Calculated properties

At the r2SCAN+rVV10 level, the reaction Si-H + H2 → Si-H + H2 of one molecule with one Si-H bond in hydrogenated amorphous SiC with 42 atomic percent hydrogen (simulated as Si₄₀C₄₄H₆₀) (at one 1.47 Å bond picked for a low transition state, with the attacked Si bonded to 1 H and 3 C, and the leaving H to 1 Si, with the molecule beside it, before it reacts) (remark: the glass is a bond-switching model) shows a Si–H distance for the scissile bond (attacked to departing atom) of 1.47 angstrom, a separation between the Si under attack and the incoming molecule's attacking H of 3.87 angstrom, an internuclear distance r between the attacking and transferred H atoms of the molecule of 0.75 angstrom and a H···H separation (leaving atom to transferred atom) of 3.10 angstrom.